Calculated properties

Crystal & Case & Functional & Remark & Mean internuclear distance r of the bonds taking part in the stretch [Å] & Bond-projected interatomic force constant in Cartesian coordinates [eV/Å²] \\
\hline
a-SiO2 surface at a coverage of 4.1 OH/nm² & band of the symmetric C-H stretch of CH3 bonded to C (the lower in wavenumber of 2 such; one mode per cell) at the reacting site before the step (O)2Hf(NEtMe)2* + H2O → (O)2Hf(NEtMe)(OH)* + HNEtMe (earlier: Hf(NEtMe)4 binds at O-H and loses NEtMe as HNEtMe, then the grafted group loses NEtMe as HNEtMe to another O-H), 1.5 nm² supercell & r2SCAN+rVV10 & one small patch, and a learned potential made the glass & 1.099 & 28.6 \\